Simulation summary

With HSE06 hybrid DFT, we obtain for N incorporated on the O sublattice in cubic yttria (charge +3, spin 1, about C1 symmetry, nucleus: Y with 6 O at 2.13 to 2.63 Å, 3.39 Å from the atom with the most spin) (remark: this charge is never the stable one; the isotropic part lacks core polarization) an isotropic part of the ⁸⁹Y hyperfine tensor of -2.23 MHz and an Y-89 axial HFCC b (A∥ = a_iso + 2b) of -0.54 MHz.